PET-MAD-S 1.6 (machine-learned potential) run on monoclinic Hf₃ZrGaSi in C2 finished: average volume per atom = 19.3 Å³ per atom
DFT (LDA) run on TiIrGe in P-6m2, Sb substituting for Ge, 1 in 12 (remark: doubtful: it includes the strain energy of another functional's geometry) finished: substitutional energy = 0.97 eV
DFT-r2SCAN run on tetragonal YZnNiGe₂ in I4̄m2 finished: theoretical band-gap energy = 0.00 eV
DFT-r2SCAN run on Fe2PdNi2 in P4/mbm, (100) surface, 6.7 Å film finished: electronic density of states near the Fermi level (within about 0.2 eV) = 0.714 states/eV per atom, spin polarization near the Fermi level = -64.41 %, largest on-site spin moment = 3.218 μ_B
DFT-r2SCAN run on trigonal Pd₄Ag₅Sn₃ in P3m1, In_Sn (next to 6 Ag and 6 Sn), substituted fraction x = 1/12 finished: substitutional energy = -0.39 eV
vdW-DF3-opt2 run on cubic Ti₃Ni in Pm3̄n, Hf_Ti, substituted fraction x = 1/24 (remark: doubtful: it includes the strain energy of another functional's geometry) finished: substitutional energy = 0.29 eV
HISS run on In4AlAsSb4 in Imm2 finished: theoretical band-gap energy = 0.82 eV
DFT-HSE06 run on Hf₂TaS₃Se₃, vanadium dopant on a Ta site in a sheet, V doping level: 25% finished: electronic density of states near the Fermi level (within about 0.4 eV) = 0.204 states/eV per atom, spin polarization near the Fermi level = -18.55 %, cell spin magnetic moment = 2.034 μ_B, largest on-site spin moment = 2.289 μ_B